monoclinic CuMnF4 (space group Pc) by r²SCAN+U => calculated Eg^dir 1.38 eV